Calculated properties

an intermediate of the gas-phase ligand exchange NbH2Cl3 + BH3 → NbH3Cl2 + BH2Cl (singlet, with both the old and the new bonds) was studied in ωB97X-D3(BJ), where its Nb-Cl bond length (bond that breaks during the reaction) equals 2.48 angstrom, its Mayer bond index of the Nb-Cl bond that the reaction cleaves equals 0.52, its B-H bond length (bond that breaks during the reaction) equals 1.27 angstrom, its Mayer bond index of the B-H bond that the reaction cleaves equals 0.67, its Nb–H distance (bond formed in the reaction) equals 1.97 angstrom and its Mayer bond order of the Nb–H bond formed in the reaction equals 0.29.